Computed values

| formula | system | functional | In-Cl bond length (bond that breaks during the reaction) [angstrom] | Mayer bond order of the In–Cl bond broken in the reaction | H-O bond length (bond that breaks during the reaction) [angstrom] | Mayer bond order of the H–O bond broken in the reaction | r_In–O (bond formed during the reaction) [angstrom] | bond order (Mayer) of the In–O bond formed on going from reactants to products |
|---|---|---|---|---|---|---|---|---|
| reactant-side complex in the gas-phase protolytic ligand exchange InCl3 + CH3CH(CH3)OH → In(CH3CH(CH3)O)Cl2 + HCl | S = 0 | ωB97X-D3(BJ) | 2.32 | 0.96 | 0.97 | 0.94 | 2.23 | 0.33 |